Computed values

We ran r2SCAN+rVV10 on B8C8Nd7S2SeTe2 (P1) (remark: 4f moments left out) and found that its net moment is 0.00 μB per atom.

We ran DFT-r2SCAN on the (100) surface plane of O40Sn4Ti15W (P1) and found that its surface energy is 1.03 J/m².

When MnIr2Be (Fm-3m) is calculated with DFT-r2SCAN, the bulk modulus is 253 GPa.

We ran DFT-HSE06 on Br9Cs3Sc2 (P6_3/mmc) and found that its theoretical least direct gap is 4.34 eV, its theoretical band gap with spin-orbit coupling is 4.28 eV, its density is 3.77 g/cm³ and its energy above competing phases is -29 meV/atom.

We ran HSE06 with spin-orbit coupling where it matters, averaged at 300 K, over all directions on AgAlBeMgTe4 (P3m1) and found that its mean hole mass in HSE06 is 0.55 mₑ.

We ran DFT-r2SCAN on the (0001) surface of Ta2In2C (P63/mmc) (slab: large) and found that its adsorption energy of CO by r2SCAN is -0.44 eV.

We ran r2SCAN+rVV10 on FeSb2Se4 (C2/m) and found that its barrier to sliding is 4.04 meV/Å² and its barrier to sliding, at the harder gap if there are two is 4.04 meV/Å².

We ran r2SCAN+rVV10 on Ga2GeSiTe2 (R3m) and found that its theoretical band gap is 0.68 eV.

We ran DFT-r2SCAN on the (0001) surface of Ba3(AsO4)2 (R-3m) and found that its adsorption energy of H2O is -0.77 eV.

We ran DFT-r2SCAN on Au6C8Nb3V9 (P31m) and found that its net moment is 0.00 μB per atom.

We ran HSE06, as a correction to r2SCAN+rVV10 on the (100) surface of Ag4Nb5MoO15F5 (P1) and found that its ionisation energy by HSE06 is 9.32 eV.

We ran DFT-PBEsol on BeBi18In4NZr30 (P31m) and found that its volume is 21.9 Å³ per atom.